Crystal, Case, Method, Remark, Result
amorphous Ga2O3 network, "reaction Ga-O + H2 → Ga-H + H-O of one molecule with one Ga-O bond, at a typical 1.92 Å bond making Ga–O–Ga angles of 113° and 115°, target Ga bonded to 5 O, leaving O to 3 Ga", r2SCAN+rVV10, this method missed its lab check on reaction energies; a learned potential made the glass; other bonds change too; the search is unsure in glasses with a metal; reducing the cations instead may be far more favourable, "reaction free energy (25 °C, 1 bar of each gas) 1.54 eV; reaction free energy (400 °C, 1 bar of each gas) 2.02 eV; reaction free energy (900 °C, 1 bar of each gas) 2.66 eV"
silicon-rich hydrogenated amorphous silicon nitride (SiN:H) with 13% H (modelled as Si52N56H16), "reaction Si-N + HBr → Si-Br + H-N of one molecule with one Si-N bond, at one 1.78 Å bond picked for a low transition state, with the attacked Si bonded to 3 N and 1 Si, and the leaving N to 3 Si at angles of 103° and 113° to the bond", r2SCAN+rVV10, this method missed its lab check on reaction energies; the glass is a bond-switching model; the attacked bond doesn't fully break, "reaction free energy (25 °C, 1 bar of each gas) -0.11 eV; reaction free energy (400 °C, 1 bar of each gas) 0.48 eV; reaction free energy (900 °C, 1 bar of each gas) 1.24 eV"
hydrogenated amorphous silicon carbide (SiC:H) with 42% H (modelled as Si40C44H60), "reaction Si-H + H2S → Si-SH + H2 of one molecule with one Si-H bond, at one 1.49 Å bond picked for a low transition state, with the attacked Si bonded to 1 H and 3 C, and the leaving H to 1 Si", r2SCAN+rVV10, this method missed its lab check on reaction energies; the glass is a bond-switching model, Gibbs free energy of reaction at 25 °C with the byproduct released to the gas phase and each gas at 1 bar -0.31 eV; Gibbs free energy of reaction at 400 °C with the byproduct released to the gas phase and each gas at 1 bar -0.18 eV; Gibbs free energy of reaction at 900 °C with the byproduct released to the gas phase and each gas at 1 bar -0.05 eV
amorphous HfSiO4 network, "reaction Hf-O + CH3OH → Hf-OCH3 + H-O of one molecule with one Hf-O bond, for one 1.87 Å Hf–O bond selected for low product energy, attacked Hf coordinated by 6 O, leaving O by 2 Hf, Hf–O–Hf angle 149°", r2SCAN+rVV10, this method missed its lab check on reaction energies; a learned potential made the glass; other bonds change too; the search is unsure in glasses with a metal; the attacked bond doesn't fully break, "reaction free energy (25 °C, 1 bar of each gas) -0.83 eV; reaction free energy (400 °C, 1 bar of each gas) -0.10 eV; reaction free energy (900 °C, 1 bar of each gas) 0.82 eV"